DFT results

## Si₂ON₂ (Cmc2₁)
r2SCAN meta-GGA results
ρ: 2.80 g cm⁻³
energy relative to competing phases: -26 meV atom⁻¹
cohesive energy of the solid: 6.18 eV/atom
experiment: density = 2.8 g/cm³ (theoretical (fully dense) density)

## Sc₂Fe₃Co (P4₃32)
r2SCAN meta-GGA results
ρ: 6.05 g cm⁻³
energy relative to competing phases: -18 meV atom⁻¹
cohesive energy of the solid: 4.71 eV/atom
density of states at the Fermi energy: 0.35 per eV per atom

## ZrSn₃O₈ (P2)
r2SCAN meta-GGA results
ρ: 6.61 g cm⁻³
energy relative to competing phases: 35 meV atom⁻¹
cohesive energy of the solid: 5.49 eV/atom

## K₃LiBr₄ (R3̄c)
r²SCAN+rVV10 results
ρ: 2.86 g cm⁻³
energy relative to competing phases: 35 meV atom⁻¹
cohesive energy of the solid: 3.17 eV/atom

## Li₅SbO₅ (C2/m)
r2SCAN meta-GGA results
ρ: 3.68 g cm⁻³
energy relative to competing phases: -17 meV atom⁻¹
cohesive energy of the solid: 4.26 eV/atom

## LiAu₂ (R3̄m)
rev-vdW-DF2 results
ρ: 13.68 g cm⁻³
energy relative to competing phases: 98 meV atom⁻¹
density of states at the Fermi energy: 0.28 per eV per atom

## BaBe8As2P4 (Immm)
r²SCAN+rVV10 results
ρ: 3.52 g cm⁻³
energy relative to competing phases: 36 meV atom⁻¹
cohesive energy of the solid: 4.02 eV/atom
density of states at the Fermi energy: 0.04 per eV per atom

## Pt₂SbTe₂ (P6₃/mmc)
r²SCAN+D4 results
ρ: 10.92 g cm⁻³
energy relative to competing phases: 31 meV atom⁻¹
density of states at the Fermi energy: 0.33 per eV per atom

## Al₂VS₄ (R3̄m)
r²SCAN+rVV10 results
ρ: 2.77 g cm⁻³
energy relative to competing phases: 16 meV atom⁻¹

## CaZnPt₂O₆ (Cmmm)
r2SCAN meta-GGA results
ρ: 8.35 g cm⁻³
energy relative to competing phases: 87 meV atom⁻¹
cohesive energy of the solid: 4.54 eV/atom

## MgFeCo2 (Fm-3m)
r2SCAN meta-GGA results
ρ: 6.75 g cm⁻³
energy relative to competing phases: 202 meV atom⁻¹
cohesive energy of the solid: 3.87 eV/atom
density of states at the Fermi energy: 0.84 per eV per atom

## AlCrF₆ (P312)
r²SCAN+U results
ρ: 3.88 g cm⁻³

## Se₆S₂ (P2₁/c)
r2SCAN meta-GGA results
ρ: 3.50 g cm⁻³
energy relative to competing phases: 12 meV atom⁻¹
cohesive energy of the solid: 2.62 eV/atom

## Nb8C7 (Fm-3m)
r2SCAN meta-GGA results
ρ: 7.71 g cm⁻³
energy relative to competing phases: 45 meV atom⁻¹
cohesive energy of the solid: 7.61 eV/atom
density of states at the Fermi energy: 0.40 per eV per atom

## InHf2O4N (Cmcm)
r2SCAN meta-GGA results
ρ: 8.08 g cm⁻³
energy relative to competing phases: 102 meV atom⁻¹
cohesive energy of the solid: 6.68 eV/atom

## Fe₄N (I4/mmm)
r2SCAN meta-GGA results
ρ: 7.34 g cm⁻³
energy relative to competing phases: 25 meV atom⁻¹
cohesive energy of the solid: 4.75 eV/atom
density of states at the Fermi energy: 0.65 per eV per atom
experiment: Fe4N (roaldite, γ', Pm-3m): density = 7.21 g/cm³